DFT results

PBE0-D3(BJ) predicts that the gas-phase reaction TaEt → Ta + Et (remark: spin-orbit coupling is treated only roughly) has a bond-breaking enthalpy at 298 K of 195.6 kJ mol⁻¹ and a reaction entropy change at 298 K, 1 bar of 112 J/(mol K). HISS gives one F atom replacing one O atom in a-InGaZnO4 (O site originally coordinated by Ga (1.82 Å) and two In (2.10, 2.11 Å), E_F at the CBM, referenced to ½F2 and ½O2) (remark: a learned potential made the glass; not checked against measurements; one site in one model) a charged-state formation energy (q = +1) of -0.80 eV. rev-vdW-DF2 predicts that CO2 on Cu(111) has an internal O-C bond length of the adsorbate of 1.17 Å. B3LYP-D4/C-PCM with no outer waters gives [Fe(C2H6O7P2)(OH)(H2O)3] dissolved in water (octahedral, sextet, ligand bound by 2 phosphoryl O, protonated at alcohol O and phosphoryl O ×2; ligand, in any protonation state: 1-hydroxyethane-1,1-diphosphonate) a shortest bond length from Fe to the ligand's phosphoryl O of 1.950 Å, a longest bond length from Fe to the ligand's phosphoryl O of 2.080 Å, a length of the Fe–O(H) bond of 1.853 Å, a shortest Fe–OH2 bond length of 2.146 Å and a greatest iron–oxygen bond length to an aqua ligand of 2.165 Å. r2SCAN-D4//ωB97X-D3(BJ) gives the gas-phase dissociative ionization e⁻ + NMe2Pr → (CH3)2NCH2CH2 + CH3⁺ + 2 e⁻ (parent molecule: N,N-dimethylpropylamine) an E_th (thermochemical, 0 K) of 13.53 eV. r2SCAN+rVV10 gives the reaction OH* + EtOH → OEt* + H2O (EtOH = ethanol) on Cu2O(100) with 5.6 bridging OH per nm² (a model of copper's native oxide) (1.43 nm² cell) a minimum possible magnitude of the transition state's imaginary frequency of 62 cm-1 and a zero-point energy of the transition state less that of the separated reactants of 0.02 eV. r2SCAN+rVV10 predicts that the polar Pca2₁ phase of HfO2 with 3.12 cat.% Sr and compensating vacancies on 1.56% of O sites ((111) film with ε_xx = ε_yy = +3% in the film plane, one Hf31SrO63 SQS supercell, homogeneous reversal via space group Pbcm, O atoms traversing the cation planes) has an average anion displacement relative to the cations of 0.793 Å and an effective charge per anion over the polarization reversal path of -2.04 e. PBEsol gives LaScO3 crystallized in a perovskite lattice ((111)-oriented film under -2% biaxial strain, space group P21/c, pseudocubic setting with a ≤ b ≤ c) (remark: not checked against measurements) an a of 3.972 Å, a b-axis lattice constant of 4.015 Å, a unit cell parameter c of 4.015 Å, a cell volume per formula unit of 63.96 Å3, an average bond angle at the anions bridging octahedra of 148.1 degrees and a maximum absolute deviation of the lattice angles α, β, γ from 90° of 1.9 degrees. ωB97M-V//ωB97X-D3(BJ) gives the reaction SbFCl⁺(g) → SbF⁺(g) + Cl(g) (remark: not checked against measurements) a dissociation energy (T = 0 K) of 3.44 eV. optB86b-vdW on r2SCAN geometries gives lithium diffusion by exchange with a vacancy in ruthenium monoaluminide (RuAl) (Pm-3m) (Al-site substitutional–vacancy pair, vacancy also on the Al site) (remark: not checked against measurements; a structure wasn't relaxed in its final electronic state; an upper bound; activation energies built on it missed their lab check) a migration barrier in all three dimensions of 3.08 eV and a highest saddle-point energy for solute jumps, relative to the most stable solute–vacancy pair of 2.70 eV. ωB97M-V/SMD//B3LYP-D4 with no outer waters gives the aqueous species GeF4²⁻ (sawhorse geometry, spin singlet) a lowest Ge–F WBI of 0.37 and a maximum Ge–F bond order (Wiberg) of 0.54. r2SCAN on r2SCAN+rVV10 geometries predicts that the reaction Al-O + H2O → Al-OH + H-O of one molecule with one Al-O bond in amorphous phase of Al2O3 (bond selected as typical, Al–O distance 1.95 Å, first shell of 5 O for the attacked Al and 3 Al for the leaving O, Al–O–Al angles involving the bond 98°, 121°) (remark: barely checked against measurements; a learned potential made the glass; other bonds change too; probably about 0.2 eV too low, to judge by coupled cluster on molecules; the search is unsure in glasses with a metal; includes a lasting rearrangement of the glass) has an energy of the activated complex relative to the free gas and the bare glass of 2.31 eV.